Calculated properties

Task: estimate the AK13 result for the point defect Sn_Cu in stannite-type HgCu₂SiTe₄ (substituted fraction x = 1/8).
Answer: calculated energy separation between the highest filled and lowest empty states 0.000 eV

Task: estimate the vdW-DF-cx result for the point defect Hg_Ga in GaInNb₄B₂ (space group P6̄m2) (substituted fraction x = 1/4).
Answer: density of states N(E) averaged over approximately E_F ± 0.4 eV 0.376 states/eV per atom

Q: What does rVV10 give for the point defect P_Se (site 2 of 4) in Ga₃InSe₄ (space group Pmm2) (substituted fraction x = 1/16) (remark: doubtful: the moment doesn't fit the electron count, so bands are partly filled on this k-mesh)?
A: The total spin moment per cell is 0.562 μB and the largest atomic spin magnetic moment is 0.131 μB.

Q: What does r2SCAN+SOC give for the point defect Zn_Pd in Pd₁₂V (space group Im3̄) (substituted fraction x = 1/24)?
A: The density of states N(E) averaged over approximately E_F ± 0.4 eV is 1.056 states/eV per atom.